Q: What does HSE12s give for a (112̄0)-oriented SrMgNiGa surface in R3m (film thickness 8.5 Å)?
A: The WF is 3.19 eV.

Q: What does PBEsol give for the (100) surface of Pd5Au2Sb in I4/mmm (10.2 Å film)?
A: The near-Fermi-level density of states (DOS, window half-width ≈ 0.2 eV) is 0.580 states/eV per atom.

Q: What does r2SCAN give for Pt substituting for Ni (next to 12 Ni) in Ni7Sn in Fm-3m (1 in 28) (remark: doubtful)?
A: The cell spin magnetic moment is 14.34 μB.

Q: What does SCAN+rVV10 give for a (100)-oriented BaGaAl surface in P4/nmm (film thickness 6.7 Å) (remark: doubtful: it includes the strain energy of another functional's geometry)?
A: The surface energy is 0.84 J/m2.

Q: What does r2SCAN give for NaCdVO₄ in Cmcm?
A: The calculated largest gap near EF is 3.561 eV and the calculated energy gap between occupied and unoccupied states is 3.561 eV.

Task: estimate the r2SCAN result for Cr at the Al position in NiAl₂O₄ (nickel aluminum oxide) in I4₁/amd (1-in-8 replacement).
Answer: near-Fermi-level density of states (DOS, window half-width ≈ 0.4 eV) 0.289 states/eV per atom, spin polarization near the Fermi level -99.99 %, cell spin magnetic moment 11 μB and max. atomic spin moment ms 2.880 μB

Q: What does r2SCAN give for In at the Zn position (9-fold site) in LaRh₂Zn₅ in Immm (1-in-20 replacement)?
A: The energy of substitution is -0.07 eV.

Q: What does PBEsol give for the (110) surface of BaBiBO4 in C2/m (9.5 Å film)?
A: The calculated band gap Eg is 2.50 eV.

Task: estimate the HSE06 result for YNi₅B₂ in Immm.
Answer: near-Fermi-level density of states (DOS, window half-width ≈ 0.4 eV) 0.347 states/eV per atom

Task: estimate the r2SCANh result for Sn at the P position in AgZnPO₄ (silver zinc phosphate) in I4̄ (1-in-5 replacement).
Answer: calculated largest gap near EF 2.322 eV, calculated energy gap between occupied and unoccupied states 0.286 eV, cell spin magnetic moment 1 μB and max. atomic spin moment ms 0.130 μB

Task: estimate the PBEsol result for a neutral vacant vanadium site in NbVW in Imma (vs. pure elements, 36 atoms/cell).
Answer: E_form 3.38 eV

Task: estimate the HSE06 result for a (110)-oriented RhPtNiGa surface in F4̄3m (film thickness 8.4 Å) (remark: doubtful: the cells may be in different spin or electronic states, so their differences needn't come from the stated change).
Answer: near-Fermi-level density of states (DOS, window half-width ≈ 0.2 eV) 0.307 states/eV per atom, spin polarization near the Fermi level -6.51 % and max. atomic spin moment ms 1.344 μB